{"formula": "W4Nb3Mo", "sg": "Cm", "case": "+0.75% biaxial strain in the (001) plane", "xc": "DFT (r2SCAN)", "longest distance from W to its first shell of neighbours [Å]": 2.814, "strain normal to the (001) plane [%]": -0.720}
{"formula": "Cu6SnWSe4S4", "sg": "Imm2", "case": "+0.8% biaxial strain in the (010) plane", "xc": "hybrid DFT (HSE06)", "longest distance from W to its first shell of neighbours [Å]": 2.855, "strain normal to the (010) plane [%]": -0.670}
{"formula": "W3MoO12", "sg": "Pm, No. 6", "case": "under biaxial strain of -0.8% in the (001) plane", "xc": "hybrid DFT (HSE06)", "remark": "doubtful: two programs disagree under PBEsol", "longest distance from W to its first shell of neighbours [Å]": 2.178}
{"formula": "MoWTi2S2Se6", "sg": "Pmm2, No. 25", "case": "under biaxial strain of -1% in the (010) plane", "xc": "r²SCAN+D3(BJ)", "longest distance from W to its first shell of neighbours [Å]": 2.523, "strain normal to the (010) plane [%]": 0.512}
{"formula": "WCo", "sg": "Pmma", "case": "+1.5% biaxial strain in the (001) plane", "xc": "DFT (r2SCAN)", "longest distance from W to its first shell of neighbours [Å]": 2.748, "strain normal to the (001) plane [%]": -1.101}
{"formula": "tungsten trioxide (WO3)", "sg": "Pbcn, No. 60", "case": "uniaxially strained by -1% along [100]", "xc": "hybrid DFT (HSE06)", "longest distance from W to its first shell of neighbours [Å]": 2.146, "mean transverse strain [%]": 0.916}
{"formula": "Al6WMoTi4", "sg": "C2/m, No. 12", "case": "uniaxially strained by +1.6% along [010]", "xc": "DFT (r2SCAN)", "longest distance from W to its first shell of neighbours [Å]": 2.950, "mean transverse strain [%]": -0.494}
{"formula": "CrB-type tungsten monoboride", "xc": "DFT (r2SCAN)", "longest distance from W to its first shell of neighbours [Å]": 2.487}